{"compound": "MoO5Sn", "space_group": "No. 11", "system": "under biaxial strain of +1.6% in the (001) plane", "method": "DFT (LDA)", "calculated electronic band gap [eV]": 2.3}
{"compound": "C2Pb3Si", "space_group": "No. 156", "method": "rev-vdW-DF2", "ΔHf [eV/atom]": 0.8}
{"compound": "Al3P2As", "space_group": "P3m1", "system": "+2.4% biaxial strain in the (0001) plane", "method": "GFN1-xTB (tight binding)", "atomic volume [Å^3/atom]": 22}
{"compound": "Cd4SSe3", "space_group": "No. 8", "method": "PBE0@PBE", "calculated electronic band gap [eV]": 2.2}
{"compound": "Co2MoRu4W", "space_group": "No. 187", "system": "under biaxial strain of -1% in the (0001) plane", "method": "PET-OMat-S (machine-learned potential)", "E_strain [meV atom⁻¹]": 3.594, "average in-plane normal stress (+ tensile, − compressive) [GPa]": -4.367}
{"compound": "CdSnTeSe", "space_group": "P-6m2", "method": "rev-vdW-DF2", "ΔHf [eV/atom]": -0.2}
{"compound": "Ag5O6Pb2", "space_group": "No. 162", "system": "-2.4% [0001] uniaxial strain", "method": "DFT-PBE", "mean strain normal to the load axis [%]": 0.974}
{"compound": "B20 NiSi", "space_group": "No. 198", "system": "-1.2% [001] uniaxial strain", "method": "PET-OMat-S (machine-learned potential)", "E_strain [meV atom⁻¹]": 0.464, "uniaxial stress σ (positive in tension) [GPa]": -1.118}